{"formula": "the gas-phase dissociative ionization e⁻ + NiHI → NiI⁺ + H + 2 e⁻", "xc": "ωB97M-V//ωB97X-D3(BJ)", "remark": "not checked against measurements; a ground state's spin is unsure", "0 K thermochemical threshold energy [eV]": 10.71}
{"formula": "gas-phase dissociative ionization e⁻ + triazole → C2H2N3⁺ (SMILES C1=NC=N[N]1) + H + 2 e⁻", "case": "parent molecule: 1,2,4-triazole", "xc": "CCSD(T)//ωB97X-D3(BJ)", "remark": "a ground state's spin is unsure", "0 K thermochemical threshold energy [eV]": 14.94}